Calculated properties

Q: What does r2SCAN give for the complex formed by a C atom occupying a N lattice site and an Y atom occupying an Al lattice site in wurtzite AlN (P6₃mc, hexagonal) (charge +3)?
A: The Bader charge of one N atom 3.0 Å from the defect center is -2.37 e, the average net Bader charge of 2 nitrogen atoms at a distance of 3.1 Å from the defect centre is -2.26 e, the Bader charge of one N atom 3.3 Å from the defect center is -2.39 e, the average net Bader charge of 2 nitrogen atoms at a distance of 3.4 Å from the defect centre is -2.38 e, the Bader charge of one Al atom 3.4 Å from the defect center is 2.40 e and the Bader charge of one N atom 3.5 Å from the defect center is -2.37 e.

Q: What does r2SCAN give for interstitial Ta in wurtzite GaN (P63mc) (charge +3) (remark: metastable, as the same atoms form a lower defect)?
A: The Bader charge of one N atom 3.0 Å from the defect center is -1.59 e, the Bader charge of one N atom 3.1 Å from the defect center is -1.61 e, the Bader charge of one Ga atom 3.7 Å from the defect center is 1.57 e, the Bader charge of one N atom 3.7 Å from the defect center is -1.65 e and the Bader charge of one Ga atom 4.2 Å from the defect center is 1.61 e.

Task: estimate the r²SCAN on r²SCAN+rVV10 geometries result for an N atom (bonded to 2 C and Al; accepting an H bond from O; one of 3 alike) of intact adsorbed Al(NEt2)3 on (101) surface of α-cristobalite SiO₂ with a single-silanol density of 4.9 nm⁻² (coverage 0.61 per nm²) (remark: at best metastable, as a reacted form is lower).
Answer: atoms-in-molecules (AIM) charge on N in the ground state -1.43 e, N Bader charge (core-hole state, incl. hole charge) -1.28 e, extra electrons in the adsorbate's Bader volumes with the core hole relative to the ground state (overestimate of charge transfer) 0.11 and range (max − min) of N 1s shifts over like atoms in the initial-state approximation 0.55 eV

Task: estimate the r²SCAN on r²SCAN+rVV10 geometries result for an N atom (in a molecule with no bond to the surface; bonded to 2 H and C; accepting an H bond from O, donating an H bond to O) of intact adsorbed BuNH2 on (2×1)-reconstructed Si(100) surface with one Si–OH and one Si–H per dimer, all Si–OH on the same side of the row (coverage 0.85 per nm²) (remark: the surface is metastable, as it has a lower form).
Answer: atoms-in-molecules (AIM) charge on N in the ground state -1.22 e, N Bader charge (core-hole state, incl. hole charge) -1.30 e and extra electrons in the adsorbate's Bader volumes with the core hole relative to the ground state (overestimate of charge transfer) 0.16

Task: estimate the r²SCAN on r²SCAN+rVV10 geometries result for an N atom (bonded to 2 C and Zr; one of 2 alike) of intact adsorbed ZrCp(NMe2)3 on surface-fluorinated (1̄11)-oriented monoclinic HfO₂ (fluorine areal density 18.3 nm⁻²) (coverage 0.76 per nm²) (remark: the surface is metastable, as it has a lower form; partly dissociated, with a bond stretched by over 18%; a bond of the surface opens).
Answer: atoms-in-molecules (AIM) charge on N in the ground state -1.28 e, N Bader charge (core-hole state, incl. hole charge) -1.21 e, extra electrons in the adsorbate's Bader volumes with the core hole relative to the ground state (overestimate of charge transfer) 0.11 and range (max − min) of N 1s shifts over like atoms in the initial-state approximation 0.26 eV

Task: estimate the r2SCAN result for the complex formed by a N atom occupying an O lattice site and a Zr atom occupying an Al lattice site in α-Al₂O₃ (charge 0, atom: N with 3 Al at 1.84 to 1.94 Å and 1 Zr at 1.91 Å, part of the defect).
Answer: QTAIM atomic charge of N in the ground state -2.03 e

Task: estimate the r²SCAN on r²SCAN+rVV10 geometries result for a surface N atom (bonded to H and 3 Ti, and to Al of the adsorbate; 0.2 Å above the adsorbate-free surface's top heavy atom) beside the adsorbed product of the step N-H* + AlCl3 → N-AlCl2* + HCl on fully NH-covered TiN(111), with NH on the N sites that continue the bulk lattice (coverage 1.08 per nm²) (remark: an idealized termination; the product may have lower forms).
Answer: atoms-in-molecules (AIM) charge on N in the ground state -1.73 e and N Bader charge (core-hole state, incl. hole charge) -1.46 e